First-principles data

Formula & Space group & Case & Functional & Remark & Result \\
\hline
L10 VIr & - & - & rVV10 & - & average DOS within approximately ±0.4 eV of the Fermi level 1.060 states/eV per atom \\
trigonal In$_4$Ga$_2$As$_3$Sb$_3$ & P3m1, #156 & neutral missing antimony atom (v$_\text{Sb}$) (site 2 of 3), 36-atom supercell & r2SCAN & - & average outward movement of the atoms coordinating the defect site -0.597 Å; largest displacement magnitude among host-lattice atoms 0.672 Å \\
rhombohedral Zr$_2$AlC & R$\bar{3}$m, #166 & neutral missing aluminum atom (v$_\text{Al}$), 28-atom supercell & HISS & - & average DOS within approximately ±0.4 eV of the Fermi level 0.297 states/eV per atom \\
(010)-oriented orthorhombic Sc$_6$NiZn$_5$ surface & Cmmm, #65 & 13.9 Å slab & r2SCAN+rVV10 & - & surface formation energy 1.6 J/m2 \\
cubic Y$_2$ZnAl & Fm$\bar{3}$m, #225 & neutral missing yttrium atom (v$_\text{Y}$), 32-atom cell, chemical potentials of the pure elements & PET-OMAD-S (machine-learned potential) & - & ΔE$_f$ 2.4 eV \\
orthorhombic In$_5$Al & Fmmm, #69 & neutral aluminum-on-indium antisite defect (Al$_\text{In}$) (10-fold site), 24-atom supercell & HSE06 & - & average DOS within approximately ±0.4 eV of the Fermi level 0.408 states/eV per atom \\
Ca5Ag2Al & Fmmm & Ge substituting for Al, 1 in 4 & PET-OMat-S (machine-learned potential) & - & substitution energy E$_{sub}$ -0.9 eV \\
rhombohedral Cd$_4$Zn$_3$Te$_7$ & R3m, #160 & thallium substitutional on cadmium (Tl$_\text{Cd}$) (site 1 of 4), 1 out of 12 & WC & doubtful & total magnetization of the cell 0.162 Bohr magnetons; maximum site-projected spin moment 0.021 Bohr magnetons \\
(110)-oriented cubic MgAg$_2$Zn surface & Fm$\bar{3}$m, #225 & 4.5 Å slab & r2SCAN & - & surface formation energy 0.9 J/m2 \\
Cu6InO8Cl & Fm-3m & neutral B interstitial, 32-atom cell & r2SCAN & - & average DOS within approximately ±0.4 eV of the Fermi level 0.422 states/eV per atom \\
orthorhombic Mn$_5$Ge & Cmmm, #65 & - & PBEsol & doubtful & bulk modulus B$_0$ 210 GPa \\
rhombohedral LaNi$_2$Ga & R$\bar{3}$m, #166 & - & MS-B86bl & - & calculated E$_g$ 0.0 eV \\
cubic V$_6$AuSi & Pm$\bar{3}$, #200 & neutral gold-on-vanadium antisite defect (Au$_\text{V}$), 32-atom supercell & PBEsol & - & average DOS within approximately ±0.4 eV of the Fermi level 1.158 states/eV per atom; total magnetization of the cell 0.000 Bohr magnetons; maximum site-projected spin moment 0.000 Bohr magnetons \\
orthorhombic Mo$_2$As$_2$P & Imm2, #44 & - & LDA & doubtful: it includes the strain energy of another functional's geometry & E$_f$ -0.3 eV atom⁻¹ \\
tetragonal TiMnRh$_2$ & P4/mmm, #123 & - & PBEsol+DMFT & - & largest persistent d-electron local moment in the paramagnet 4.025 Bohr magnetons; maximum instantaneous local moment of a d shell 4.114 Bohr magnetons \\
In2GaPSb2 & I-4m2 & (100) surface, 8.7 Å film & HISS & doubtful: it includes the strain energy of another functional's geometry & surface formation energy 0.6 J/m2 \\